r2SCAN with HSE06 band edges predicts that the As interstitial in HZO (HfZrO4) (#4) (ordered phase of the alloy, optimal growth conditions for incorporation, As chemical potential 0 eV relative to its elemental reference) (remark: a lower state may be missing; not checked against measurements) has a formation energy with Fermi level at valence band top (charge +3) of -2.08 eV, a formation energy with Fermi level at valence band top (charge +2) of 1.19 eV, a formation energy with Fermi level at valence band top (charge +1) of 3.81 eV, a formation energy with Fermi level at valence band top (charge 0) of 7.55 eV, a formation energy with Fermi level at valence band top (charge -1) of 10.80 eV and a formation energy with Fermi level at valence band top (charge -2) of 14.83 eV.

LC-ωPBE-D3(BJ)/SMD//B3LYP-D4 gives HF2⁻-induced splitting of Ga(OH)2(H2O)-AsH2 (GaAs model cluster) at its Ga–As bond under aqueous conditions (explicit solvation by 3 further H2O, 1 mol dm⁻³ etchant, mechanism in which the metal first coordinates the new ligand) (remark: this method missed its lab check; the metal has fewer neighbors than in many solids, so may react far more easily than its film; the metal may hold too few waters; ωB97M-V's barriers on metals are below measured ones) a Gibbs energy barrier at 25 °C (largest rise from the reactants or any minimum reached first, even off the path) of 65.0 kJ/mol and a log10 of the Eyring rate per bond in s⁻¹ (25 °C, 1 mol/L of etchant) of 1.4.

HSE06 gives monoclinic (P21/c) ZrO2 with Al on 18.8% of the cation sites and compensating vacancies on 4.69% of the O sites (stress-free, one quasi-random Zr26Al6O61 cell) (remark: not checked against measurements) a shortest edge of the pseudocubic cell of 5.072 Å, a middle edge of the pseudocubic cell of 5.129 Å and a longest edge of the pseudocubic cell of 5.252 Å.

PBE0-D3(BJ)//ωB97X-D3(BJ) predicts that gaseous MoH2CpI has an energy of the triplet relative to the singlet of 28.8 kJ/mol.

harmonic transition-state theory on optB88-vdW//rev-vdW-DF2 predicts that the reaction CH3* → CH2* + H* on Mo(111) (remark: the same calculation in rev-vdW-DF2 missed its lab check on barriers) has a log10 of the forward rate constant in s⁻¹ (200 °C) of 6.0, a log10 of the forward rate constant in s⁻¹ (300 °C) of 7.2, a log10 of the forward rate constant in s⁻¹ (400 °C) of 8.0 and a log10 of the backward rate constant in s⁻¹ (300 °C, per site at unit coverages) of 5.4.

r2SCAN+rVV10 predicts that the reaction O-H* + Hf(OtBu)4 → O-Hf(OtBu)3* + tBuOH (Hf(OtBu)4 = tetrakis(tert-butoxo)hafnium) at a full inhibitor layer of acetic acid (bound by AcOH + OH* → C2H3O2* + H2O; 6.7 per nm²), less one molecule per cell, on non-crystalline HfO2 with 6.7 surface OH groups per square nanometer (1.19 nm² supercell) (remark: a surface atom is drawn up, over an unknown barrier; an unconfirmed saddle; one patch of a glass that a learned potential made) has a reacting H-O distance at the transition state (shorter of two) of 0.97 Å, a reacting H-O distance at the transition state (longer of two) of 1.95 Å, a reacting Hf-O distance at the transition state (shorter of two) of 2.01 Å and a reacting Hf-O distance at the transition state (longer of two) of 2.86 Å.

ωB97M-V//PBE0-D3(BJ) predicts that the gas-phase reaction W(NtBu)2(NH2)2 → W(NtBu)2(NH2) + NH2 (remark: not checked against measurements) has a bond dissociation enthalpy at 298 K of 393.2 kJ/mol, a Gibbs energy of reaction at 298 K and 1 bar of 343 kJ/mol, a Gibbs energy of reaction at 500 K and 1 bar of 309 kJ/mol and a Gibbs energy of reaction at 700 K and 1 bar of 276 kJ/mol.

HSE06-D3(BJ)//r2SCAN+rVV10 predicts that the reaction InCl3* + NH3(g) → InCl3(NH3)* at a top In atom (originally bonded to 5 O) on bare bixbyite In2O3(111) (1.78 nm² cell) (remark: not checked against measurements; a state may be metastable; the last uptake includes an O atom's return to its site) has a reaction energy of the ligand's uptake of -1.14 eV.

RPBE on rescaled r2SCAN geometries predicts that a free-standing (010) slab, 0.18 nm thick, of titanium monosilicide (TiSi) (#62) (1 monolayer) (remark: not checked against measurements; partly reconstructed from the ideal cut) has an excess energy over the bulk crystal (0 K) of 2.002 eV/atom and an excess energy per nominal surface area (0 K) of 1.93 J/m².

r2SCAN+rVV10 predicts that trimethylaluminum on Ge(100)(2×1) with each dimer atom capped by one Cl (molecularly adsorbed at 0.78 per nm²) (remark: at best metastable, as a reacted form is lower in r2SCAN+rVV10) has a deformation energy of the surface of 0.02 eV, a deformation energy of the adsorbate of 0.03 eV, an interaction energy of the deformed adsorbate and surface of -0.45 eV and a nonlocal dispersion term of the adsorption energy of -0.25 eV.

r2SCAN+rVV10 predicts that the short-circuited Mo(110)/Pca2_1-Hf0.5Zr0.5O2(001)/Mo(110) heterostructure (8 cation planes thick, ordered alloy, bcc Mo strained to fit the film, abrupt single-domain model, polarization counted from cubic fluorite, polarized from bottom to top, with one O vacancy in the outermost layer at the top interface, one per 79 Å², neutral cell, planes counted from the interface that the polarization points away from) (remark: not checked against measurements) has a density of states at the Fermi level in cation plane 1 of 0.090 per eV per cation, a density of states at the Fermi level in cation plane 2 of 0.0053 per eV per cation, a density of states at the Fermi level in cation plane 3 of 0.00029 per eV per cation, a density of states at the Fermi level in cation plane 4 of 2.4e-05 per eV per cation, a density of states at the Fermi level in cation plane 5 of 5.8e-05 per eV per cation and a density of states at the Fermi level in cation plane 6 of 0.00070 per eV per cation.

r2SCAN+rVV10 predicts that pseudomorphic Ru on Mo(100) (3 monolayers) (remark: the slab's magnetism may be an artefact) has a work function of 4.07 eV, a shortest distance from the first layer to substrate Mo of 2.63 Å, a Bader charge per atom of the first layer of -0.39 e, a magnitude of the top layer's Hirshfeld spin moment per atom of 0.77 μB and a top layer's d-band centre relative to the Fermi level of -1.55 eV.

r2SCAN+rVV10 gives a bilayer of H-WSTe (S-W-Te from the bottom) on WSe2 in AbA CbC stacking (sites lettered from the bottom, anions in capitals, strained to a common lattice) (remark: not checked against measurements) an energy relative to AbA BaB stacking of 13.08 meV per unit cell, an interlayer spacing between the facing atomic planes of 3.200 Å, an electrostatic potential step (vacuum above minus below) of 1386.8 mV, an interlayer shear mode of rigid layers of 12.0 cm-1, an interlayer breathing mode of rigid layers of 23.5 cm-1 and an electron transfer from the lower layer to the upper of 2.76 ×10¹² cm⁻².

r2SCAN+rVV10 gives an F atom (bonded to Ru of the surface; one of 2 alike) of reacted F2 (split into 2 × F (on Ru)) on Ru(0001) with a quarter monolayer of atomic oxygen adsorbed at hcp hollows in a (2×2) arrangement (adsorbate coverage of 0.99 per nm²) (remark: other products may be lower) a bond length F-Ru (to the surface) of 1.92 Å and a height above the adsorbate-free surface's top heavy atom of 0.7 Å.

ωB97X-D3(BJ) predicts that gaseous Ru(OH)⁻ (quintet, anion of: hydroxoruthenium) (remark: a ground state's spin is unsure) has a zero-point energy of 0.301 eV.

rev-vdW-DF2 predicts that CH2CNC on Ni(111) (remark: this method missed its lab check) has a formation energy (against CH4(g), NH3(g) and H2(g)) of 4.74 eV.

r2SCAN with HSE06 band edges predicts that the Ti interstitial in zinc-blende silicon carbide (remark: a lower state may be missing; an unsure finite-size correction) has a zero phonon line (hole capture at charge +2) of 1.30 eV, a relaxation energy (hole capture at charge +2) of 0.25 eV, a mean phonon energy (hole capture at charge +2) of 94 meV, a lower bound on the Huang Rhys factor (hole capture at charge +2) of 2.7, a classical barrier to nonradiative capture (hole capture at charge +2) of 1.10 eV and an emission width at 300 K (hole capture at charge +2) of 0.37 eV.

Measurements on GaAs (F-43m) find a defect level below the conduction band of 0.806 eV (for Mo, acceptor, substitutional, Ga site uncertain, luminescence). DD-RSH-CAM predicts that a Mo-on-Ga substitution in gallium arsenide (GaAs) (remark: spin-orbit coupling matters here, and is left out; less sure for a partly filled d or f shell) has a transition level above valence band (+1/0) of 0.88 eV, a transition level below conduction band (+1/0) of 0.69 eV, a transition level above valence band (0/-1) of 1.26 eV and a transition level below conduction band (0/-1) of 0.31 eV.

LAK ΔSCF on r2SCAN geometries gives an In atom (with a share of the trapped electrons; neighbours O at 2.10, 2.16, 2.22 and 2.31 Å; nearest metal In at 2.82 Å; 5.3 Å from the defect) at interstitial H (charge -1; as a hydroxyl; nearest metals In at 2.6 Å, In at 2.7 Å, In at 2.9 Å, In at 2.9 Å and Ga at 3.2 Å) in amorphous In-Ga-Zn-O (In:Ga:Zn = 3:2:1) (remark: not checked against measurements; a learned potential made the glass; it may ionize in a larger cell; metals trap two of the electrons, and in HSE06 such forms are almost never as stable as charge +1; without the cell's charged background, about 0.2 eV higher per unit of positive charge) a core-level In 3d binding-energy shift (relative to its element's mean in the defect-free film) of -0.62 eV.

r2SCAN+rVV10 predicts that monoclinic P21/c HfO2 co-doped with Sc (12.5%) and Nb (12.5%) on the cation sublattice (relaxed lattice parameters and positions (zero stress), one Hf24Sc4Nb4O64 SQS, no configurational averaging) has a mean Bader charge of Sc of 2.12 e, a mean Bader charge of Hf of 2.72 e, a mean Bader charge of Nb of 2.88 e and a mean Bader charge of O of -1.33 e.

RPBE gives the Σ27 (115)[1-10] symmetric tilt grain boundary in fcc Cu (remark: the same calculation in r2SCAN missed its lab check; may depend on the cell's size) a grain boundary energy of 0.618 J/m².

scalar-relativistic r2SCAN predicts that an isolated neutral Al–Au atom pair (lowest-lying state found, rV(r)/(Z_1Z_2) in atomic units) (remark: not checked against measurements) has a screening function (0.6 Å apart) of 0.0338, a screening function (0.7 Å apart) of 0.0234, a screening function (0.8 Å apart) of 0.0166, a screening function (0.9 Å apart) of 0.0118, a screening function (1 Å apart) of 0.00829 and a screening function (1.1 Å apart) of 0.00574.

B2GP-PLYP-D3(BJ)//ωB97X-D3(BJ) gives the gas-phase dissociative ionization e⁻ + SnMe3(SiCl3) → SnMe2(SiCl3)⁺ + CH3 + 2 e⁻ (remark: not checked against measurements) a thermochemical threshold energy at 0 K of 9.62 eV.

r2SCAN+rVV10 gives the reaction H2O → OH* + H* (dissociative adsorption) on clean (110) surface of W (1.13 nm² surface cell) a Bader charge of the reacting O atom at the transition state of -1.23 e and a Bader charge of the reacting H atom at the transition state of 0.28 e.

RPBE ΔSCF on r2SCAN+rVV10 geometries gives a surface Ru atom (bonded to 6 Al and 4 Ru, and to 2 C of the adsorbate; 0.2 Å above the adsorbate-free surface's top heavy atom) beside reacted MgCp2 (split into C5H5Mg (on Al and Ru) and C5H5 (on Ru)) on bare RuAl(110) (coverage 1.00 per nm²) (remark: its lab check passed, but had no case like this; other products may be lower) a core-level Ru 3d5/2 binding-energy shift (relative to the substrate's own line) of 0.30 eV.

PBEsol on HSE06 geometries gives C on Si's site next to a vacancy of O in alpha-quartz SiO2 (P3221) (charge +1, spin 1/2, about C1 symmetry, nucleus: Si with 3 O at 1.62 Å, with the most spin) (remark: this charge is never the stable one; the isotropic part lacks core polarization) an isotropic ²⁹Si hyperfine coupling a of -1060 MHz and an axial ²⁹Si hyperfine coupling b (A∥ = a + 2b) of -52.4 MHz.

a collision-limit estimate on r2SCAN-D4//PBE0-D3(BJ) predicts that the gas-phase reaction ZnMe(NiPr2) → ZnMe + NiPr2 (remark: not checked against measurements) has a log10 of an upper bound on the high-pressure rate constant in s⁻¹ (200 °C) of -12.5, a log10 of an upper bound on the high-pressure rate constant in s⁻¹ (300 °C) of -7.0 and a log10 of an upper bound on the high-pressure rate constant in s⁻¹ (400 °C) of -3.2.

RPBE gives B2 Ir3 Lu1 (#191) (remark: not checked against measurements; the lattice has imaginary phonons at 295 K in one or more functionals) a squared Drude plasma energy (along a) of 8.80 eV² and a squared Drude plasma energy (along c) of 39.1 eV².

RPBE gives Co6 cluster on Ti(0001) (most favorable adsorption geometry found, cluster unreacted with the surface) (remark: the same calculation in r2SCAN+rVV10 missed its lab check; a larger cell may hold a lower, longer shape; the slab's magnetism may be an artefact; its magnetic state differs between methods) a binding energy per atom against isolated adatoms (positive if bound) of 0.08 eV, an energy to detach one atom as an isolated adatom of 0.08 eV, an energy per atom relative to the bulk metal of -0.05 eV, a binding energy per atom against free atoms (positive if bound) of 4.40 eV, an energy to split into adsorbed clusters of 4 and 2 atoms of 0.15 eV and an energy to split into adsorbed clusters of 3 and 3 atoms of 0.18 eV.

LDA gives the perovskite polymorph of CaZrO3 (biaxially strained (111) film, ε = -2%, space group P21/c, pseudo-cubic frame with a ≤ b ≤ c) (remark: the same calculation in PBEsol on the r2SCAN+rVV10 structure missed its lab check) an optical permittivity along a of 4.62, an optical permittivity along b of 4.74 and an optical permittivity along c of 4.74.

ωB97X-D3(BJ) gives the initial complex formed between BCl3 and HN(CH3)2 in the gas phase before protolytic cleavage to BCl2N(CH3)2 and HCl (multiplicity: singlet) a B-Cl distance (bond that the reaction breaks) of 1.84 Å, a B-Cl Mayer bond order (bond that the reaction breaks) of 1.15, a H-N distance (bond that the reaction breaks) of 1.02 Å, a H-N Mayer bond order (bond that the reaction breaks) of 0.93, a B-N distance (bond that the reaction forms) of 1.63 Å and a B-N Mayer bond order (bond that the reaction forms) of 0.81.

r2SCAN + T-matrix and Boltzmann transport predicts that Ge on Ga's site in β-Ga2O3 (C2/m) (tetrahedral Ga site, charge +1, no free-carrier scattering, 1e20 defects/cm³, averaged over directions) (remark: this method missed its lab check on dopants that give free carriers; the defect's scattering is probably a little low; probably a little high, from the phonon mesh) has a reduction of the lattice thermal conductivity at 300 K of 3.2 % and an added thermal resistivity at 300 K of 1.8 m K/kW.